First-principles data

r²SCAN run on Fe4Ir in I4/m finished: elastic modulus c16 = 23.5 GPa
r2SCAN+rVV10 run on SrY2Se4 in Pnma finished: elastic modulus c11 = 80.5 GPa, elastic modulus c12 = 32.7 GPa, elastic modulus c13 = 35.8 GPa, elastic modulus c22 = 111 GPa, elastic modulus c23 = 40.3 GPa, elastic modulus c33 = 106 GPa
r²SCAN run on YScW2C3 in Cm finished: elastic modulus c46 = -13.3 GPa
r²SCAN run on Li2GeO3 in Cmc21 finished: elastic modulus c11 = 135 GPa, elastic modulus c12 = 46.8 GPa, elastic modulus c13 = 48.7 GPa, elastic modulus c22 = 124 GPa, elastic modulus c23 = 45.8 GPa, elastic modulus c33 = 140 GPa
r²SCAN run on Sc6CSe3S2 in C2/m finished: elastic modulus c46 = 15.2 GPa
r2SCAN+rVV10 run on C3H9Cl4SSb in C2/c finished: elastic modulus c44 = 8.9 GPa, elastic modulus c55 = 6.9 GPa, elastic modulus c66 = 10.3 GPa, elastic modulus c15 = 2.2 GPa, elastic modulus c25 = -0.8 GPa, elastic modulus c35 = -0.6 GPa
r²SCAN run on MgPdAl in Imma finished: elastic modulus c11 = 194 GPa, elastic modulus c12 = 36.5 GPa, elastic modulus c13 = 79.4 GPa, elastic modulus c22 = 232 GPa, elastic modulus c23 = 69.2 GPa, elastic modulus c33 = 187 GPa
r²SCAN run on NiSeS in P213 finished: elastic modulus c11 = 168 GPa, elastic modulus c12 = 42.3 GPa, elastic modulus c44 = 60.8 GPa
r²SCAN run on Ba2PdIn3 in Cm finished: elastic modulus c44 = 23.6 GPa, elastic modulus c55 = 13.4 GPa, elastic modulus c66 = 18.5 GPa, elastic modulus c15 = -8.8 GPa, elastic modulus c25 = 10.1 GPa, elastic modulus c35 = -6.1 GPa
r²SCAN run on Ba8Ni2Au in C2/m finished: elastic modulus c46 = 0.9 GPa
r²SCAN run on Nb6FeRh in Pm-3 finished: elastic modulus c11 = 363 GPa, elastic modulus c12 = 107 GPa, elastic modulus c44 = 61.3 GPa
r2SCAN+rVV10 run on La2MgSb4 in P-4m2 finished: elastic modulus c11 = 105 GPa, elastic modulus c12 = 50.7 GPa, elastic modulus c13 = 34.6 GPa, elastic modulus c33 = 67.3 GPa, elastic modulus c44 = 27.1 GPa, elastic modulus c66 = 49.9 GPa
r²SCAN run on Tb6Co2Ga in Immm finished: elastic modulus c44 = 28.4 GPa, elastic modulus c55 = 24.4 GPa, elastic modulus c66 = 28.5 GPa
r²SCAN run on K2Ce(PO4)2 in P21/c finished: elastic modulus c11 = 86.8 GPa, elastic modulus c12 = 40.8 GPa, elastic modulus c13 = 27.5 GPa, elastic modulus c22 = 140 GPa, elastic modulus c23 = 27.8 GPa, elastic modulus c33 = 105 GPa
r2SCAN+rVV10 run on C8H12N12 in P21/c finished: elastic modulus c44 = 6.4 GPa, elastic modulus c55 = 8.8 GPa, elastic modulus c66 = 11.0 GPa, elastic modulus c15 = 1.9 GPa, elastic modulus c25 = -2.5 GPa, elastic modulus c35 = 1.0 GPa
r²SCAN run on BaNb2As2 in I4/mmm finished: elastic modulus c11 = 123 GPa, elastic modulus c12 = 89.3 GPa, elastic modulus c13 = 46.6 GPa, elastic modulus c33 = 117 GPa, elastic modulus c44 = 43.5 GPa, elastic modulus c66 = 64.9 GPa